Calculated properties

When an atomically thin sheet of manganese disulfide is calculated with DFT (PBEsol), the work function is 5.68 eV.

When CrFe3Sb4 (space group P-3m1, trigonal) is calculated with PBEsol+DMFT, the largest screened d-shell local moment in the paramagnetic phase is 2.997 μB and the instantaneous d-shell moment (maximum over sites) is 3.334 μB.

We ran MGGAC on a (111)-oriented surface of Pd2Ni6N (space group Fm-3m, cubic) (film thickness 16.9 Å) and found that its work function is 5.25 eV.

We ran DFT (PBEsol) on Cu2CdSiS2Se2 (space group Fmm2, orthorhombic) and found that its minimum optical phonon frequency ω_min at the Γ point (imaginary modes negative) is 48.43 1/cm.

When F_O in PtCoO2 delafossite (1-in-14 replacement) is calculated with N12 (remark: doubtful: it includes the strain energy of another functional's geometry), the energy of substitution is 0.71 eV.

We ran DFT (PBEsol) on a (110)-oriented surface of Ba6Mg2In (space group Fmmm, orthorhombic) (film thickness 11.2 Å) and found that its surface energy σ is 0.45 J/m^2.

When B_i× in Ca2Pt3AuGe4 (space group P-4m2, tetragonal) (30-atom supercell) is calculated with hybrid DFT (HSE06), the D(E) averaged from about 0.4 eV below to about 0.4 eV above E_F is 0.327 states/eV per atom.

We ran DFT (PBEsol) on NbVMn2 (space group P4/mmm) and found that its formation energy per atom is -0.19 eV per atom.

When a (10-11)-oriented surface of mu-Ta7Fe6 (film thickness 8.4 Å) is calculated with DFT (r2SCAN), the net magnetic moment μ is 1.04 μB/atom.

When V_Fe× in FeAlF6 (space group P-31c, trigonal) (48-atom supercell, referenced to the pure elements) is calculated with r2SCAN+rVV10 (remark: doubtful: it includes the strain energy of another functional's geometry), the ΔE_f is 13.55 eV.

When a (11-20)-oriented surface of ordered In0.25Al0.75P0.5Sb0.5 (space group R3m, rhombohedral) (film thickness 8.4 Å) is calculated with DFT (r2SCAN), the electron affinity (EA) is 4.03 eV.

We ran r2SCAN+D3(BJ) on a (010)-oriented surface of K2PdF3Br (space group Amm2, orthorhombic) (film thickness 19.8 Å) and found that its surface energy σ is 0.51 J/m^2.

We ran SCAN on Ti3MoNi4Si4 (space group Pm, monoclinic) and found that its D(E) averaged from about 0.4 eV below to about 0.4 eV above E_F is 0.590 states/eV per atom.

We ran vdW-DF3-opt2 on ordered NbTe1.75S0.25 (space group P3m1, trigonal) (remark: doubtful: it includes the strain energy of another functional's geometry) and found that its excess enthalpy over a mechanical mixture of P-3m1 NbTe2 and P-3m1 NbS2 is 4.098 meV per atom.

We ran hybrid DFT (HSE06) on a (11-20)-oriented surface of InSnSb (space group R3m, rhombohedral) (film thickness 6.3 Å) (remark: doubtful: it includes the strain energy of another functional's geometry) and found that its surface energy σ is 0.27 J/m^2.

We ran DFT (PBEsol) on V_Co× in Co3Cu3S8 (space group R-3m, rhombohedral) (28-atom supercell) and found that its D(E) averaged from about 0.4 eV below to about 0.4 eV above E_F is 0.543 states/eV per atom.

When Pd6Cu2B (space group Fm-3m, cubic) is calculated with r2SCAN+rVV10 (remark: doubtful), the D(E) averaged from about 0.4 eV below to about 0.4 eV above E_F is 0.533 states/eV per atom.

When indium antimonide-IV (space group Cmcm, orthorhombic) is calculated with DFT-LDA, the D(E) averaged from about 0.4 eV below to about 0.4 eV above E_F is 0.359 states/eV per atom.

We ran DFT (r2SCAN) on Br_S (site 3 of 3) in Rb2Ag4S3 (space group C2/m, monoclinic) (1-in-12 replacement) and found that its unit-cell parameter a is 18.52 Å, its cell parameter along the b axis is 4.252 Å, its length of lattice vector c is 11.84 Å, its doped-site bond distance d_avg, averaged over the 3 nearest neighbours is 2.883 Å and its relative change in volume per atom is 1.232 %.

When the (100) surface of InAl4P2As3 (space group Imm2) (8.0 Å film) is calculated with DFT (PBEsol), the ionization potential is 5.19 eV.

We ran DFT (r2SCAN) on v_O× (site 3 of 4) in V3SnO8 (space group P2, monoclinic) (24-atom supercell) and found that its D(E) averaged from about 0.4 eV below to about 0.4 eV above E_F is 0.263 states/eV per atom, its spin polarisation near the Fermi level is 99.82 %, its net spin magnetisation per cell is 8 μB and its maximum site-projected spin moment is 1.556 μB.

We ran HISS on a (110)-oriented surface of Y3CuO6 (space group P-1, triclinic) (film thickness 8.6 Å) and found that its theoretical energy band gap is 2.96 eV.

We ran DFT-LDA on a (001)-oriented surface of CrB-type yttrium monosilicide (film thickness 5.7 Å) and found that its work function is 3.41 eV.

We ran DFT (r2SCAN) on Ru3Pd3Al4Ga2 (space group C2/m) and found that its formation energy per atom is -0.78 eV per atom.